[r²SCAN] Ca2IrCu (space group Amm2): Ca 3d partial density of states at the Fermi level per eV per Ca atom = 0.19, Ir 5d partial density of states at the Fermi level per eV per Ir atom = 0.48, Cu 3d partial density of states at the Fermi level per eV per Cu atom = 0.14
[r²SCAN] Ca3EuPt2Si6 (space group P6/mmm): Ca 3d partial density of states at the Fermi level per eV per Ca atom = 0.13, Eu 5d partial density of states at the Fermi level per eV per Eu atom = 0.16, Eu 4f partial density of states at the Fermi level per eV per Eu atom = 0.72, Pt 5d partial density of states at the Fermi level per eV per Pt atom = 0.099, Si 3p partial density of states at the Fermi level per eV per Si atom = 0.19
[r²SCAN] Hf12In3Bi (space group P4/mmm): Hf 5d partial density of states at the Fermi level per eV per Hf atom = 0.68, In 5s partial density of states at the Fermi level per eV per In atom = 0.007, In 5p partial density of states at the Fermi level per eV per In atom = 0.16, Bi 6s partial density of states at the Fermi level per eV per Bi atom = 0.016, Bi 6p partial density of states at the Fermi level per eV per Bi atom = 0.15
[r²SCAN] Ba2Ir3Sn5 (space group Ibam): Ba 5d partial density of states at the Fermi level per eV per Ba atom = 0.42, Ir 5d partial density of states at the Fermi level per eV per Ir atom = 0.51, Sn 5s partial density of states at the Fermi level per eV per Sn atom = 0.039, Sn 5p partial density of states at the Fermi level per eV per Sn atom = 0.34